Simulation summary

BaSi$_6$ON$_8$ (space group Imm2, no. 44), antisite N on the O sublattice
functional: r²SCAN with HSE06 band edges
emission FWHM at 300 K for electron capture in charge state 0: 0.73 eV

1T-HfS$_2$, Hf-site vanadium
functional: hybrid DFT (HSE06)
emission FWHM at 300 K for electron capture in charge state 0: 0.40 eV

ferroelectric LiNbO3 (space group R3c), Ti on Li's site
functional: DD-RSH-CAM
remark: further charges may be stable
FWHM at 300 K of the luminescence from hole capture by a centre of charge +2: 0.77 eV

Ca3AlP3 (space group Pnma), interstitial P
functional: r²SCAN with HSE06 band edges
remark: further charges may be stable
FWHM at 300 K of the luminescence from hole capture by a centre of charge 0: 0.37 eV

Hf$_3$ZrO$_8$ (space group I$\bar{4}$2m, no. 121), Zr-site Al
functional: r²SCAN with HSE06 band edges
emission FWHM at 300 K for electron capture in charge state 0: 0.84 eV

Lu$_2$Ge$_2$O$_7$ (space group P$\bar{1}$, no. 2), antisite Lu on the Ge sublattice, Wyckoff position 2i (0.23, 0.94, 0.35)
functional: r²SCAN with HSE06 band edges
emission FWHM at 300 K for electron capture in charge state 0: 0.71 eV

ordered inverse spinel Zn$_2$TiO$_4$, O-site Cl, Wyckoff 8d, x = 0.02, y = 0.26, z = 0.25
functional: r²SCAN with HSE06 band edges
remark: further charges may be stable
FWHM at 300 K of the luminescence from hole capture by a centre of charge 0: 0.60 eV

Hf$_3$O$_3$N$_2$ (space group Cmcm, no. 63), N-site C
functional: r²SCAN with HSE06 band edges
emission FWHM at 300 K for electron capture in charge state 0: 0.57 eV

CdAl$_4$As$_4$Se (space group R3m, no. 160), Se-site F
functional: r²SCAN with HSE06 band edges
remark: further charges may be stable
FWHM at 300 K of the luminescence from hole capture by a centre of charge 0: 0.45 eV

chalcopyrite-type ZnGeP$_2$, antisite P on the Ge sublattice
functional: r²SCAN with HSE06 band edges
FWHM at 300 K of the luminescence from hole capture by a centre of charge 0: 0.32 eV

LuNbO$_4$ (space group P2/c, no. 13), antisite Lu on the Nb sublattice
functional: r²SCAN with HSE06 band edges
emission FWHM at 300 K for electron capture in charge state -1: 0.59 eV

MgAl$_2$O$_4$ spinel (space group Fd$\bar{3}$m, no. 227), O vacancy
functional: r²SCAN with HSE06 band edges
remark: further charges may be stable
emission FWHM at 300 K for electron capture in charge state +2: 0.79 eV